compound	system	method	remark	Cl 2p3/2 core-level binding energy (CLBE, from the surface's pre-adsorption vacuum level, aligned to one measured peak) [eV]
bare monoclinic HfO2(-111)	Cl atom (bonded to 2 Hf of the surface) of reacted SiMe2Cl2 (split into C2H6ClSi (on Hf and O) and Cl (on Hf)), coverage 0.76 per nm²	r2SCAN ΔSCF on r2SCAN+rVV10 geometries	its lab check passed, but had no case like this; other products may be lower	203.57